| compound | system | functional | remark | peak cross-section of the O K-edge absorption (1st of 3 peaks) [Mb] | peak cross-section of the O K-edge absorption (2nd of 3 peaks) [Mb] | peak cross-section of the O K-edge absorption (3rd of 3 peaks) [Mb] |
|---|---|---|---|---|---|---|
| amorphous InGaZnO4 (a-InGaZnO4) | O atom (neighbours Ga at 1.96 Å (which has 4 O), Ga at 2.00 Å (4 O), Ga at 2.02 Å (5 O), In at 2.17 Å (5 O); 2.41 Å from the defect) at an O vacancy (charge +2; the missing O was bonded to 1 In, 2 Ga and 1 Zn; nearest metals In at 2.3 Å, Zn at 2.3 Å, Ga at 2.4 Å, Ga at 2.7 Å and Ga at 2.9 Å), 1 eV broadening, energies calibrated against the measured ZnO peak | LAK with a full core hole on r²SCAN geometries | not checked against measurements; a learned potential made the glass; includes a lasting rearrangement of the glass | 1.33 | 0.87 | 0.40 |